Calculations on InMnO5Y (Pnma, #62) with r2SCAN+U yield a maximum magnetic moment on an individual atom of 2.64 μ_B, a magnetization of 0.00 T and a lowest energy among non-FM spin configurations, referenced to FM of -3 meV per magnetic atom.
Calculations on N2O7Si (P-1, #2) with r2SCAN+rVV10 (remark: the magnetic order is undecided) yield a net magnetic moment μ of 0.0 μ_B/atom.
With r2SCAN+rVV10, we obtain for ZrRu2O7 (P21/c) a net magnetic moment μ of 0.0 μ_B/atom.
With DFT (r2SCAN), we obtain for ZrReSi (Pnma) a theoretical density of 10.28 g cm⁻³, an energy relative to the most stable decomposition products of 135 meV atom⁻¹, a cohesive energy of 6.67 eV per atom and a DOS(E_F) of 0.61 per eV per atom.
Calculations on Au2InLaO4 (Cmcm, #63) with DFT (r2SCAN) yield a volume of 17 A^3/atom.
With DFT (r2SCAN), we obtain for B8Zr (Cm, #8) a theoretical density of 4.00 g cm⁻³, an energy relative to the most stable decomposition products of 98 meV atom⁻¹, a cohesive energy of 6.39 eV per atom and a DOS(E_F) of 0.12 per eV per atom.
Calculations on Al2GaO6Sc (Pna2_1, #33) with DFT (r2SCAN) yield a theoretical density of 4.38 g cm⁻³, an energy relative to the most stable decomposition products of 28 meV atom⁻¹ and a cohesive energy of 6.22 eV per atom.
Calculations on CoCuNi2 (P4/mmm, #123) (double counting: fixed, kelvin: 600) with PBEsol+DMFT at 600 K with a fixed double counting, paramagnetic yield an energy gap from paramagnetic DMFT of 0.0 eV, a mass enhancement m*/m from DFT+DMFT of 3.60, an electronic specific heat coefficient γ per formula unit from dynamical mean-field theory of 108.0 mJ/(mol K²), a largest long-lived local moment along one axis in paramagnetic DMFT of 1.50 μ_B and a maximum instantaneous local moment along a single axis (DMFT) of 1.80 μ_B.
Calculations on C3Ga3Hf2Mn4 (Cmcm, #63) with DFT (r2SCAN) yield an E_f of -0.4 eV per atom.
Calculations on TaW2N5 (Pca21) with DFT (r2SCAN) yield a calculated bandgap of 1.5 eV.
Calculations on copper(I) telluride (P2_1/c, #14) with r2SCAN+rVV10 yield a net magnetic moment μ of 0.0 μ_B/atom.
With DFT (r2SCAN), we obtain for InSn2Te (P-3m1, #164) a modulus of rigidity of 14 GPa and an E of 34 GPa.